PET-OMAD-S (machine-learned potential) predicts that VTiWSi6 (P2) has a B0 of 175 GPa. HSE06 predicts that tetragonal CsRb2ReO4 (I-4, no. 82) (remark: doubtful: two programs disagree under PBEsol) has a length of lattice vector c of 8.534 Å. HSE06 predicts that SrCu5 (F-43m) has a near-Fermi-level density of states (DOS, window half-width ≈ 0.4 eV) of 0.418 states/eV per atom and a frequency of the highest optical mode at Γ in the computed cell of 229.8 cm-1. HSE06 predicts that cubic RuCuGaAl (F-43m, no. 216) has a C44 of 99.93 GPa and an isotropic Poisson ratio (VRH) of 0.396. HSE06 predicts that tetragonal MgRhCu2 (P4/mmm, no. 123) (remark: doubtful: it includes the strain energy of another functional's geometry) has a formation energy per atom of -0.26 eV atom⁻¹. SevenNet-0 (machine-learned potential) predicts that trigonal BaLaPt2Bi2 (P-3m1, no. 164) (remark: without LO-TO splitting) has a highest phonon wavenumber at q = 0 (without LO–TO splitting) of 128 cm-1. PBEsol predicts that cubic SrLaZnIn (F-43m, no. 216) has a B0 of 42 GPa. r²SCAN gives tetragonal Ca2PdN2 (I4/mmm, no. 139) a calculated density of 4.507 g/cm3, a mean distance to the closest neighbouring atom of 2.131 Å, a unit-cell parameter a of 3.534 Å, a length of lattice vector c of 12.66 Å and a ⟨dNN⟩ (Pd site, 2-fold coordination) of 1.929 Å. HSE06 gives orthorhombic Li2ZrGeN2O2 (Pmm2, no. 25) (remark: doubtful: it includes the strain energy of another functional's geometry) a mixing energy relative to LiGeNO and LiZrNO in the Pmmn structure of 124.0 meV per atom. HSE06 gives monoclinic BaHfN2O8 (C2/m, no. 12) a calculated Eg^dir of 5.197 eV. r²SCAN gives orthorhombic LaPtNi (Imma, no. 74) a near-Fermi-level density of states (DOS, window half-width ≈ 0.2 eV) of 0.486 states/eV per atom, an isotropically averaged Drude plasma energy of 3.213 eV and a bulk resistivity × MFP, directional mean of 20.40 10⁻¹⁶ Ω m². r²SCAN+SOC predicts that orthorhombic YRhAuCd (Pmmm, no. 47) has a formation energy per atom of -0.58 eV atom⁻¹. PBEsol predicts that tetragonal RhAg2Ga (P4/mmm, no. 123) has a bulk resistivity × MFP, directional mean of 17.64 10⁻¹⁶ Ω m², a (ρλ)_ab of 14.03 10⁻¹⁶ Ω m², a ρλ product along [001] of 36.30 10⁻¹⁶ Ω m², an isotropic Poisson ratio (VRH) of 0.332, an aggregate compressional wave velocity VP of 4.715 km/s and an isotropic aggregate VS of 2.364 km/s. PBEsol predicts that hexagonal NaBrF2 (P63/mmc, no. 194) has a softest optical mode frequency at q = 0 (negative if unstable) of -32.56 cm-1, an orientationally averaged electronic relative permittivity εr,∞ of 2.439 and a mean long-wavelength refractive index of 1.562. SG4 gives NbPd5Zn (P4/mmm) a volume of 15.3 A^3/atom. r²SCAN gives cubic MnNi7 (Fm-3m, no. 225) (-2.25% biaxial strain in the (001) plane, other dimensions held) a near-Fermi-level density of states (DOS, window half-width ≈ 0.2 eV) of 0.865 states/eV per atom, an electron spin polarization in an energy window around EF of -67.74 %, a highest spin moment of any atom of 3.479 μB, an E_strain of 15.88 meV per atom and a ⟨σ∥⟩ (tension positive) of -11.32 GPa. GW (G₀W₀@HSE06) predicts that TiSi2C3 (P3m1) has a calculated band gap of 2.09 eV. r²SCAN+SOC gives RuGe2 (C2/m) (remark: doubtful: the average over energy may be far from the value at the Fermi level itself, and can even change the other way) a near-Fermi-level density of states (DOS, window half-width ≈ 0.2 eV) of 0.179 states/eV per atom. HSE06+BSE gives hexagonal YFCl2 (P63/mmc, no. 194) an Eb (lowest direct exciton) of 1.014 eV, a first bright exciton energy EX of 5.136 eV and an index of refraction at 589 nm (excitons included) of 1.863. PBEsol gives anatase-type TaNO (+1.5% biaxial strain in the (001) plane) an ε(0) of 43.6. r²SCAN gives HfRu2Sb2 (I4/mmm) (remark: without LO-TO splitting) a highest phonon wavenumber at q = 0 (without LO–TO splitting) of 278 cm-1. r²SCAN gives Ge2Si (P3m1) (-2.25% biaxial strain in the (0001) plane, other dimensions held) an E_strain of 15.90 meV per atom and a ⟨σ∥⟩ (tension positive) of -5.281 GPa. PBEsol gives rhombohedral BaHfSe3 (R-3c, no. 167) (on the lattice of BaHfS3) a calculated band gap of 0.35 eV. DD-r²SCANH gives orthorhombic ordered AlAs0.75Sb0.25 (Pmm2, no. 25) (+0.5% biaxial strain in the (001) plane) a calculated band gap of 1.62 eV.